Simulation summary

When the initial uptake of tricarbonyl(trimethylenemethane)ruthenium after the inhibitor bis(dimethylamino)dimethylsilane (100 Pa; a full layer wherever it stays) on bare Co(0001) versus methylated amorphous SiO2 (a model of SiOCH), with 2.8 Si-CH3 and 1.4 OH per nm² (precursor at 10 Pa) is calculated with transition-state theory on rev-vdW-DF2//r2SCAN+rVV10 (no better than guessing on published processes) (remark: this method missed its lab check on sticking probabilities; first steps on ideal surfaces, not a film's selectivity; one patch of a glass that a learned potential made; the limits are for a further step that takes 1 s or no time; the slab may have a lower form; this approach missed its lab check on selectivity; uptake on Co(0001) may be too high; uptake on SiOCH may be too high), the lower limit of log10 r_uptake(Co(0001)) − log10 r_uptake(SiOCH) at 150 °C is 21.5 and the upper limit of the log10 uptake-rate ratio Co(0001)/SiOCH at 150 °C is 22.5.